Simulation summary

Q: What does DFT (PBEsol) give for Pd2Au3Cu2Si3 (space group P2/m)?
A: The average distance between Cu and its 10 nearest neighbours is 2.648 Å.

Task: estimate the DFT (PBEsol) result for Pd2Au3CuSbSi3 (space group Pm).
Answer: average distance between Cu and its 10 nearest neighbours 2.666 Å and average distance between Sb and its 10 nearest neighbours 2.994 Å